Calculations on OsNbLiGe in No. 216 with r2SCAN yield an electron effective mass m* of 0.36 m0.
Calculations on WY2O6 in No. 19 with r2SCAN yield an electron effective mass m* of 11.00 m0.
Calculations on Cs3InO3 in C2/m with r²SCAN+rVV10 yield an electron effective mass m* of 0.44 m0.
With r2SCAN, we obtain for SnNaBrF2 in No. 11 an electron effective mass m* of 0.80 m0.
With r²SCAN+U, we obtain for Sr3Cr2O8 in P1 an electron effective mass m* of 7.50 m0.
Calculations on MgRbBr3 in No. 194 with r²SCAN+rVV10 yield an electron effective mass m* of 0.32 m0.
Calculations on Cs3Tb3NpS8 in R-3m with r²SCAN+rVV10 yield an electron effective mass m* of 3.90 m0.
Calculations on HoTbPm2N4 in No. 10 with r2SCAN yield an electron effective mass m* of 0.16 m0.
With r2SCAN, we obtain for Ca3SrSi2 in No. 26 an electron effective mass m* of 0.28 m0.
With r2SCAN, we obtain for PuPb2RbO6 in No. 146 an electron effective mass m* of 30.00 m0.
Calculations on BaSrVS4 in P21/m with r²SCAN+rVV10 yield an electron effective mass m* of 2.90 m0.
Calculations on BaSi7P10 in No. 1 with r2SCAN yield an electron effective mass m* of 0.39 m0.
Calculations on LiCa2BiSe4 in P2/m with r²SCAN+rVV10 yield an electron effective mass m* of 0.31 m0.
Calculations on RbH2SBr in No. 51 with r²SCAN+rVV10 yield an electron effective mass m* of 0.47 m0.
Calculations on Ga5La3O12 in No. 230 with r2SCAN yield an electron effective mass m* of 0.36 m0.
Calculations on Y2BaTe4 in No. 63 with r²SCAN+rVV10 yield an electron effective mass m* of 0.44 m0.
With r2SCAN, we obtain for PaBe2K3O6 in No. 164 an electron effective mass m* of 6.50 m0.
With r2SCAN, we obtain for Al4Y2Ba6O15 in No. 13 an electron effective mass m* of 0.68 m0.
Calculations on C14H14AgClN4O6 in No. 15 with r²SCAN+rVV10 yield an electron effective mass m* of 2.40 m0.
With r2SCAN, we obtain for BaHfS3 in Pnma an electron effective mass m* of 0.58 m0.
With r2SCAN, we obtain for CsRb2AcF6 in C2/m an electron effective mass m* of 0.55 m0.
With r²SCAN+U, we obtain for Mn2MgRb3F9 in No. 164 an electron effective mass m* of 0.50 m0.
Calculations on NpSm3Tl3S8 in No. 166 with r²SCAN+rVV10 yield an electron effective mass m* of 4.10 m0.
Calculations on NdBaLiS3 in No. 62 with r²SCAN+rVV10 yield an electron effective mass m* of 0.50 m0.